monoclinic ZrO2 [P2_1/c], tantalum–calcium defect pair (TaZr–CaZr), charge -2, spin 1/2, about C1 symmetry, nucleus: Zr with 7 O at 2.07 to 2.27 Å, 3.46 Å from the atom with the most spin / PBEsol on HSE06 geometries (remark: not checked against measurements) / ⁹¹Zr quadrupole coupling constant CQ: -20.5 MHz